Task: estimate the r2SCAN meta-GGA result for GaAlAsBi (space group Pmc2_1).
Answer: lowest zone-center optical phonon frequency (negative if imaginary) 38.08 cm⁻¹, κl,avg (300 K) 13.12 W/(m·K) and Tr(κL)/3 at 300 K with zero isotopic mass variance 13.21 W/(m·K)

Q: What does PBEsol+DMFT give for intermetallic Rh2Sn3Pb (space group Fmm2)?
A: The calculated band gap is 0.00 eV.

Task: estimate the HSE06 hybrid DFT result for Al2STe2 (space group Imm2) (on the lattice of Ga2STe2).
Answer: calculated smallest valence-to-conduction band gap at the same k-point 3.415 eV

Q: What does r²SCAN+D3(BJ) give for Cs2ThBr2Cl3I (space group Fmm2)?
A: The average ε∞ is 2.944 and the isotropically averaged refractive index n(λ → ∞) is 1.716.

Task: estimate the r2SCAN meta-GGA result for Cs2PbZnF6 (cesium lead zinc fluoride) (space group Fm-3m).
Answer: effective mass of electrons 0.86 mₑ

Q: What does GGA-PBEsol give for LiFeF6 (lithium iron fluoride) (space group R-3) (+1.8% shear strain between [0001] and [11-20])?
A: The largest local magnetic moment (spin contribution) is 2.217 Bohr magnetons, the strain energy Es is 0.209 meV per atom and the τ_shear is 0.314 GPa.

Q: What does MACE-MPA-0 (machine-learned potential) give for Zn2Mn2S3Te (space group Pm) (remark: without LO-TO splitting)?
A: The highest phonon wavenumber at q = 0 (without LO–TO splitting) is 309 cm⁻¹.

Q: What does DFT-LDA give for In3AsSb2 (space group P3m1)?
A: The density of states within about 0.2 eV of the Fermi energy is 0.046 states/eV per atom.

Task: estimate the PBE0+SOC result for In3GaAl2As6 (indium gallium aluminum arsenide) (space group P-4m2) (on the lattice of In3GaAl2Sb6) (remark: doubtful: the k-mesh, or the interpolation on it, may be too coarse).
Answer: calculated band gap 0.58 eV

Task: estimate the PET-OMat-S (machine-learned potential) result for NbNi2In (space group Fm-3m) (remark: without LO-TO splitting).
Answer: highest phonon wavenumber at q = 0 (without LO–TO splitting) 190 cm⁻¹

Q: What does HISS give for Zr2BiSb (zirconium bismuth antimonide) (space group R3m) (-2.25% uniaxial strain along [0001])?
A: The calculated band gap is 0.00 eV.

Task: estimate the TPSS result for LaNbSi3 (lanthanum niobium silicide) (space group P6_3/mmc).
Answer: calculated band gap 0.00 eV

Task: estimate the DFT-LDA result for SnSeTe (space group P6_3mc).
Answer: density of states within about 0.2 eV of the Fermi energy 0.401 states/eV per atom

Q: What does SevenNet-0 (machine-learned potential) give for Na2HgSnSe3S (space group P1)?
A: The formation energy per atom is -0.65 eV atom⁻¹.

Task: estimate the GGA-PBEsol result for Sr2Si3Al5 (space group P-4m2).
Answer: formation energy per atom -0.21 eV atom⁻¹

Q: What does DFT-LDA give for KNO3 (space group R3m)?
A: The effective mass of electrons is 2.80 mₑ.